Simulation summary

## a C dangling bond (backed by three Si) with added Br near the interface of SiO2 on the polar faces of 4H-SiC, 0.9 Å into the 4H-SiC from interface 2, the C face, (000-1), of 4H-SiC against SiO2
HSE06 results
remark: one site in one model; a lower structure may be missing; its depth differs with its charge; this method missed its lab check
transition level above valence band of 4H-SiC (+1/0): 0.01 eV